DFT results

Within r2SCAN, LuScGe2 in Pmmn, no. 59 is found to have a shear modulus of 63 GPa and an elastic modulus (E) of 154 GPa.

Within r2SCAN, LuNiSi3 in Cmmm, no. 65 is found to have a shear modulus of 93 GPa and an elastic modulus (E) of 227 GPa.

Zn4AlO5 in I-4, no. 82 was studied in r2SCAN, where its shear modulus equals 43 GPa and its elastic modulus (E) equals 118 GPa.

Within r²SCAN+U, Pb2MnO4 in P-42_1c, no. 114 is found to have a shear modulus of 34 GPa and an elastic modulus (E) of 87 GPa.

MgBeSi in F-43m, no. 216 was studied in r2SCAN, where its shear modulus equals 61 GPa and its elastic modulus (E) equals 146 GPa.

Pt2Au in P6_3/mmc, no. 194 was studied in r2SCAN, where its shear modulus equals 51 GPa and its elastic modulus (E) equals 142 GPa.

WAl in P4/nmm, no. 129 was studied in r2SCAN, where its shear modulus equals 124 GPa and its elastic modulus (E) equals 308 GPa.

Within r²SCAN+rVV10, AgScS2 in Fd-3m, no. 227 is found to have a shear modulus of 27 GPa and an elastic modulus (E) of 74 GPa.

Within r2SCAN, TlBaAl3O6 in P-43m, no. 215 is found to have a shear modulus of 33 GPa and an elastic modulus (E) of 73 GPa.

CaCrTi(PO4)3 in R3c, no. 161 was studied in r²SCAN+U, where its shear modulus equals 66 GPa and its elastic modulus (E) equals 172 GPa.

Within r²SCAN+rVV10, MgS in F-43m is found to have a shear modulus of 21 GPa and an elastic modulus (E) of 56 GPa.

MgZr4N6 in C2/c, no. 15 was studied in r2SCAN, where its shear modulus equals 112 GPa and its elastic modulus (E) equals 280 GPa.

Li2CdCl4 in P4_122, no. 91 was studied in r2SCAN, where its shear modulus equals 12 GPa and its elastic modulus (E) equals 32 GPa.

Within r2SCAN, KNaPbCd3O6 in P3_112, no. 151 is found to have a shear modulus of 48 GPa and an elastic modulus (E) of 125 GPa.

Within PBEsol, Li2CuSb in F-43m is found to have a shear modulus of 39 GPa and an elastic modulus (E) of 97 GPa.

Within r2SCAN, BeZr6Cl12 in P-1, no. 2 is found to have a shear modulus of 14 GPa and an elastic modulus (E) of 34 GPa.

Within r²SCAN+rVV10, Cd3Zn5Br16 in C2 is found to have a shear modulus of 7 GPa and an elastic modulus (E) of 18 GPa.

RbLaSiO4 in P212121 was studied in r2SCAN, where its shear modulus equals 48 GPa and its elastic modulus (E) equals 122 GPa.

Within r2SCAN, GeNb9O9Br20F in Cm is found to have a shear modulus of 14 GPa and an elastic modulus (E) of 35 GPa.

Li2MgTi4Pt4In4 in P-42m was studied in r2SCAN, where its shear modulus equals 60 GPa and its elastic modulus (E) equals 157 GPa.

Within r2SCAN, SrCoSiH in P4/nmm, no. 129 is found to have a shear modulus of 47 GPa and an elastic modulus (E) of 115 GPa.

Within PBEsol, Li2PdO2 in Immm, no. 71 is found to have a shear modulus of 47 GPa and an elastic modulus (E) of 121 GPa.

InGeP in Pmn21 was studied in r²SCAN+rVV10, where its shear modulus equals 39 GPa and its elastic modulus (E) equals 100 GPa.

Within r2SCAN, InGaO3 in R3c, no. 161 is found to have a shear modulus of 81 GPa and an elastic modulus (E) of 213 GPa.

HfTi2AlB8 in P6/mmm was studied in r2SCAN, where its shear modulus equals 188 GPa and its elastic modulus (E) equals 446 GPa.

Within r²SCAN+U, GaCrTeO6 in P4_2nm, no. 102 is found to have a shear modulus of 117 GPa and an elastic modulus (E) of 297 GPa.

V4NiB4 in Immm, no. 71 was studied in r2SCAN, where its shear modulus equals 202 GPa and its elastic modulus (E) equals 487 GPa.

MgB2N2 in R-3m, no. 166 was studied in r²SCAN+rVV10, where its shear modulus equals 241 GPa and its elastic modulus (E) equals 553 GPa.

Within r2SCAN, YGaSi in P-6m2 is found to have a shear modulus of 52 GPa and an elastic modulus (E) of 132 GPa.

Within r2SCAN, TiVH3 in R3m is found to have a shear modulus of 55 GPa and an elastic modulus (E) of 145 GPa.

Within PBEsol, Sn3AsTe2 in P-3m1, no. 164 is found to have a shear modulus of 21 GPa and an elastic modulus (E) of 55 GPa.

Within r2SCAN, TiOsIrAl in F-43m, no. 216 is found to have a shear modulus of 157 GPa and an elastic modulus (E) of 393 GPa.